* pair of neutral S and Cd atoms in vacuum, lowest electronic state found, spin-unrestricted: scalar-relativistic Hartree-Fock (remark: unlike r2SCAN's) net number of unpaired spins (2 Å apart) 2, net number of unpaired spins (2.2 Å apart) 2
* pair of neutral Sr and Hf atoms in vacuum, lowest electronic state found, spin-unrestricted: scalar-relativistic ωB97M-V (remark: unlike r2SCAN's) net number of unpaired spins (1 Å apart) 2, net number of unpaired spins (1.2 Å apart) 0.00, net number of unpaired spins (2 Å apart) 0.00, net number of unpaired spins (2.2 Å apart) 0.00
* pair of neutral Cu and Ta atoms in vacuum, lowest electronic state found, spin-unrestricted: scalar-relativistic r2SCAN net number of unpaired spins (0.8 Å apart) 4, net number of unpaired spins (0.9 Å apart) 4, net number of unpaired spins (1 Å apart) 4, net number of unpaired spins (1.1 Å apart) 4, net number of unpaired spins (1.2 Å apart) 4, net number of unpaired spins (1.3 Å apart) 4
* pair of neutral N and Fe atoms in vacuum, lowest electronic state found, spin-unrestricted: scalar-relativistic ωB97M-V (remark: unlike r2SCAN's) net number of unpaired spins (0.35 Å apart) 1, net number of unpaired spins (0.4 Å apart) 1, net number of unpaired spins (0.5 Å apart) 1
* an isolated pair of neutral Nb and Cd atoms, lowest electronic state found, spin-unrestricted: scalar-relativistic Hartree-Fock (remark: unlike r2SCAN's) net number of unpaired spins (0.3 Å apart) 3, net number of unpaired spins (0.45 Å apart) 5, net number of unpaired spins (0.6 Å apart) 5, net number of unpaired spins (0.7 Å apart) 5, net number of unpaired spins (0.9 Å apart) 5, net number of unpaired spins (1 Å apart) 5
* pair of neutral Ne and Ti atoms in vacuum, lowest electronic state found, spin-unrestricted: scalar-relativistic r2SCAN net number of unpaired spins (0.125 Å apart) 2, net number of unpaired spins (0.15 Å apart) 2, net number of unpaired spins (0.25 Å apart) 0.00, net number of unpaired spins (0.3 Å apart) 0.00, net number of unpaired spins (0.35 Å apart) 0.00, net number of unpaired spins (0.4 Å apart) 0.00
* pair of neutral H and Ir atoms in vacuum, lowest electronic state found, spin-unrestricted: scalar-relativistic LDA (remark: unlike r2SCAN's) net number of unpaired spins (0.6 Å apart) 2, net number of unpaired spins (0.7 Å apart) 2, net number of unpaired spins (0.8 Å apart) 2
* pair of neutral P and Ru atoms in vacuum, lowest electronic state found, spin-unrestricted: scalar-relativistic ωB97M-V (remark: unlike r2SCAN's) net number of unpaired spins (0.6 Å apart) 1, net number of unpaired spins (0.7 Å apart) 1, net number of unpaired spins (2 Å apart) 1
* an isolated pair of neutral Mg and Ru atoms, lowest electronic state found, spin-unrestricted: scalar-relativistic r2SCAN net number of unpaired spins (0.5 Å apart) 0.00, net number of unpaired spins (0.8 Å apart) 2, net number of unpaired spins (0.9 Å apart) 0.00, net number of unpaired spins (1 Å apart) 0.00, net number of unpaired spins (1.1 Å apart) 0.00, net number of unpaired spins (1.2 Å apart) 0.00
* pair of neutral P and Pb atoms in vacuum, lowest electronic state found, spin-unrestricted: scalar-relativistic r2SCAN net number of unpaired spins (1.3 Å apart) 1, net number of unpaired spins (1.4 Å apart) 1, net number of unpaired spins (1.5 Å apart) 1, net number of unpaired spins (1.6 Å apart) 1, net number of unpaired spins (1.8 Å apart) 1, net number of unpaired spins (2 Å apart) 1
* pair of neutral S and Mo atoms in vacuum, lowest electronic state found, spin-unrestricted: scalar-relativistic Hartree-Fock (remark: unlike r2SCAN's) net number of unpaired spins (1.3 Å apart) 4, net number of unpaired spins (1.4 Å apart) 4, net number of unpaired spins (1.5 Å apart) 4, net number of unpaired spins (1.6 Å apart) 4
* pair of neutral Kr and Bi atoms in vacuum, lowest electronic state found, spin-unrestricted: scalar-relativistic r2SCAN net number of unpaired spins (2.4 Å apart) 1, net number of unpaired spins (2.6 Å apart) 3, net number of unpaired spins (2.8 Å apart) 3, net number of unpaired spins (3 Å apart) 3, net number of unpaired spins (3.25 Å apart) 3, net number of unpaired spins (3.5 Å apart) 3
* pair of neutral O and Ne atoms in vacuum, lowest electronic state found, spin-unrestricted: scalar-relativistic r2SCAN net number of unpaired spins (1.3 Å apart) 0.00, net number of unpaired spins (1.4 Å apart) 0.00, net number of unpaired spins (1.5 Å apart) 2, net number of unpaired spins (1.6 Å apart) 2, net number of unpaired spins (1.8 Å apart) 2, net number of unpaired spins (2 Å apart) 2
* pair of neutral Cs and La atoms in vacuum, lowest electronic state found, spin-unrestricted: scalar-relativistic Hartree-Fock (remark: unlike r2SCAN's) net number of unpaired spins (0.35 Å apart) 2, net number of unpaired spins (0.7 Å apart) 2, net number of unpaired spins (0.8 Å apart) 6, net number of unpaired spins (0.9 Å apart) 0.00, net number of unpaired spins (1 Å apart) 0.00, net number of unpaired spins (1.4 Å apart) 6
* pair of neutral O and La atoms in vacuum, lowest electronic state found, spin-unrestricted: scalar-relativistic r2SCAN net number of unpaired spins (1.2 Å apart) 1, net number of unpaired spins (1.3 Å apart) 1, net number of unpaired spins (1.4 Å apart) 1, net number of unpaired spins (1.5 Å apart) 1
* an isolated pair of neutral Ga and Os atoms, lowest electronic state found, spin-unrestricted: scalar-relativistic r2SCAN net number of unpaired spins (0.35 Å apart) 1, net number of unpaired spins (0.4 Å apart) 1, net number of unpaired spins (0.45 Å apart) 1, net number of unpaired spins (0.5 Å apart) 1, net number of unpaired spins (0.6 Å apart) 1, net number of unpaired spins (0.7 Å apart) 1
* pair of neutral He and Hg atoms in vacuum, lowest electronic state found, spin-unrestricted: scalar-relativistic Hartree-Fock (remark: unlike r2SCAN's) net number of unpaired spins (0.45 Å apart) 2, net number of unpaired spins (0.5 Å apart) 2, net number of unpaired spins (0.6 Å apart) 2, net number of unpaired spins (0.7 Å apart) 2, net number of unpaired spins (0.8 Å apart) 2
* pair of neutral Zn and Tc atoms in vacuum, lowest electronic state found, spin-unrestricted: scalar-relativistic r2SCAN net number of unpaired spins (1.3 Å apart) 1, net number of unpaired spins (1.4 Å apart) 1, net number of unpaired spins (1.5 Å apart) 3, net number of unpaired spins (1.6 Å apart) 3, net number of unpaired spins (1.8 Å apart) 3, net number of unpaired spins (2 Å apart) 3
* pair of neutral V and I atoms in vacuum, lowest electronic state found, spin-unrestricted: scalar-relativistic r2SCAN net number of unpaired spins (0.4 Å apart) 2, net number of unpaired spins (0.45 Å apart) 2, net number of unpaired spins (0.5 Å apart) 2, net number of unpaired spins (0.6 Å apart) 2, net number of unpaired spins (0.7 Å apart) 2, net number of unpaired spins (0.8 Å apart) 2
* pair of neutral Cr and In atoms in vacuum, lowest electronic state found, spin-unrestricted: scalar-relativistic Hartree-Fock (remark: unlike r2SCAN's) net number of unpaired spins (2 Å apart) 7, net number of unpaired spins (2.2 Å apart) 7, net number of unpaired spins (2.4 Å apart) 7, net number of unpaired spins (2.6 Å apart) 7
* an isolated pair of neutral Zn and Ta atoms, lowest electronic state found, spin-unrestricted: scalar-relativistic r2SCAN net number of unpaired spins (0.35 Å apart) 3, net number of unpaired spins (0.4 Å apart) 1, net number of unpaired spins (0.45 Å apart) 1, net number of unpaired spins (0.5 Å apart) 1, net number of unpaired spins (0.6 Å apart) 3, net number of unpaired spins (0.7 Å apart) 3
* an isolated pair of neutral Se and Hf atoms, lowest electronic state found, spin-unrestricted: scalar-relativistic r2SCAN net number of unpaired spins (0.8 Å apart) 0.00, net number of unpaired spins (0.9 Å apart) 2, net number of unpaired spins (1 Å apart) 2, net number of unpaired spins (1.1 Å apart) 2, net number of unpaired spins (1.3 Å apart) 4, net number of unpaired spins (1.4 Å apart) 2
* an isolated pair of neutral Se and Lu atoms, lowest electronic state found, spin-unrestricted: scalar-relativistic Hartree-Fock (remark: unlike r2SCAN's) net number of unpaired spins (1.2 Å apart) 3
* an isolated pair of neutral Ga and Se atoms, lowest electronic state found, spin-unrestricted: scalar-relativistic r2SCAN net number of unpaired spins (0.6 Å apart) 1, net number of unpaired spins (0.7 Å apart) 1, net number of unpaired spins (0.8 Å apart) 1, net number of unpaired spins (0.9 Å apart) 1, net number of unpaired spins (1 Å apart) 1, net number of unpaired spins (1.1 Å apart) 1